First-principles data

[r2SCAN] V_O–H complex near the a-Al2O3/a-InGaZn4O7 interface, 0.1 Å deep in a-Al2O3, measured from interface 1 (remark: one site in one model; the glass itself may hold the carrier; the passivant doesn't stay bonded at the defect; a nearby site is lower; a lower state of another sort isn't counted; includes a wider rearrangement of the stack; the same calculation in HSE06 missed its lab check): Fermi level above the amorphous InGaZn4O7 VBM at which charge states +3 and +1 have equal formation energy = 1.12 eV
[TASK] N replacing O near the interface of an amorphous HfO2 layer on amorphous InGaZn4O7, 2.7 Å deep in a-InGaZn4O7, measured from interface 1 (remark: one site in one model; a metastable level in HSE06; the glass itself may hold the carrier; the same calculation in HSE06 missed its lab check): Fermi level above the amorphous InGaZn4O7 VBM at which charge states +1 and 0 have equal formation energy = 0.44 eV